Task: estimate the PBEsol result for the point defect Sb_{Sn} in Cs2SnHgBr6 [#225] (substitution level 1/4) (remark: doubtful: the k-mesh, or the interpolation on it, may be too coarse).
Answer: ΔE_sub 0.5 eV

Q: What does HSE06 give for the point defect La_{Zr} in Ba2ZrTiO6 [#225] (substitution level 1/4) (remark: doubtful: it includes the strain energy of another functional's geometry)?
A: The ΔE_sub is 5.2 eV.